Pd2TeSe6 (P-31m) was studied in r2SCAN+D3(BJ)-ATM, where its D(E) averaged from about 0.2 eV below to about 0.2 eV above E_F equals 0.432 states/eV per atom.
Within LDA, CsAsH2 (Cm) (remark: doubtful: it includes the strain energy of another functional's geometry) is found to have an E_f of -0.3 eV atom⁻¹.
The (100) surface of EuAgSeF (P4/nmm) (d_slab = 10.2 Å) was studied in HISS, where its largest single-site spin moment (m_max) equals 6.864 Bohr magnetons.
Sn substituting for Mg in Ba2MgPtO6 (Fm-3m) (1 in 4) was studied in PET-OMat-S (machine-learned potential), where its energy of substitution equals 1.2 eV.
Within PBEsol+DMFT, the (010) surface of TaPd2 (Immm) (d_slab = 5.8 Å) is found to have a largest persistent d-electron local moment in the paramagnet of 0.025 Bohr magnetons, a max. instantaneous d moment of 0.837 Bohr magnetons and a m*/m_band of 1.017.
SrInClBr2 (P21/m) was studied in PBEsol, where its frequency of the lowest Γ-point optical mode (negative values denote imaginary frequencies) equals 27.53 cm⁻¹.
BaSrPd2Ga2 (P-3m1) was studied in r2SCAN-L, where its D(E) averaged from about 0.4 eV below to about 0.4 eV above E_F equals 0.740 states/eV per atom.
The neutral Bi vacancy in Bi2AsSe (R-3m) (28-site supercell) was studied in vdW-DF3-opt2, where its D(E) averaged from about 0.4 eV below to about 0.4 eV above E_F equals 0.432 states/eV per atom.
A neutral Rh interstitial in Mg3Ir2RhSn3 (P-62m) (relative to the pure elements, supercell of 27 atoms) was studied in r2SCAN+SOC (remark: doubtful: it includes the strain energy of another functional's geometry), where its formation energy E_f equals 1.7 eV.
Co2Cu5Al (Pmm2) was studied in LDA, where its D(E) averaged from about 0.4 eV below to about 0.4 eV above E_F equals 0.834 states/eV per atom, its spin polarization P close to the Fermi level equals -48.31 % and its largest single-site spin moment (m_max) equals 1.296 Bohr magnetons.
Within LDA, Y5Ge3 (Fmmm) is found to have a D(E) averaged from about 0.4 eV below to about 0.4 eV above E_F of 1.007 states/eV per atom.
Within HSE06, the neutral Pt vacancy (site 2 of 2) in Rb2Pt3S4 (Fmmm) (36-site supercell) is found to have a calculated largest energy gap near the Fermi level of 1.711 eV and a calculated ε(lowest unoccupied) − ε(highest occupied) of 0.290 eV.
Within r2SCAN, a neutral O interstitial in BaGa (R-3m) (28-atom cell, Ba-rich) is found to have a formation energy E_f of -4.0 eV.
Within PBEsol, Mn substituting for Hf in HfCu2 (I4/mmm) (1 in 9) is found to have a D(E) averaged from about 0.4 eV below to about 0.4 eV above E_F of 0.443 states/eV per atom, a spin polarization P close to the Fermi level of 0.57 %, a total spin moment m_s of the cell of 4.374 Bohr magnetons and a largest single-site spin moment (m_max) of 3.757 Bohr magnetons.
Within optPBE-vdW, the neutral Si vacancy (next to 2 Si and 8 W) in W9NiSi6 (C2) (32-site supercell) is found to have a D(E) averaged from about 0.4 eV below to about 0.4 eV above E_F of 0.494 states/eV per atom.
Within MACE-MPA-0 (machine-learned potential), In4GaAs4Sb (I-4m2) is found to have a bulk modulus B of 50 GPa.